Within r2SCAN+rVV10, the etch step *NbBr3 + *Br → NbBr4(g) (the Nb is an adatom, and takes Br from the terrace) on Nb(110) + 3.3 Br nm⁻² (terrace) (periodic surface cell, 1.23 nm² in area) (remark: other bonds change too) is found to have a r(Nb-Br) at the TS, bond formed of 3.19 angstrom, a Nb–Br separation at the saddle point (shortest of 3 bonds broken in the reaction) of 2.69 angstrom, a length of the longest of 3 scissile Nb-Br bonds in the transition-state geometry of 3.02 angstrom and a lower bound on the imaginary frequency of the first-order saddle point of 51 cm⁻¹.